crystal  system  theory  remark  result
non-crystalline In-Zn oxide of metal composition In:Zn = 2:1  In atom (bonded to 5 O; 3.56 Å from the defect) at an O vacancy holding two H (charge +2; as one H on metal and a hydroxyl; the missing O was bonded to 3 In and 1 Zn; nearest metals In at 2.1 Å, In at 2.1 Å, In at 2.6 Å, Zn at 2.9 Å and In at 3.2 Å)  LAK on r²SCAN geometries  such values missed their lab check, which had only other elements; a learned potential made the glass  quadrupole coupling constant C_Q of ¹¹⁵In 254 MHz
MgO(100) (clean surface)  O atom (bonded to C and Ti, and to Mg of the surface; one of 4 alike) of intact adsorbed Ti(OiPr)4, adsorbate coverage of 0.57 per nm²  r²SCAN ΔSCF on r²SCAN+rVV10 geometries  its lab check passed, but had no case like this  O 1s binding energy (referenced to the vacuum level of the adsorbate-free surface, calibrated to one measured line) 535.47 eV; oxygen 1s core-electron binding energy shift (ΔCEBE) from the same level in the substrate 1.60 eV; initial-state O 1s chemical shift referenced to the substrate signal 1.81 eV; final-state (screening) contribution to the O 1s binding energy shift from the substrate line -0.21 eV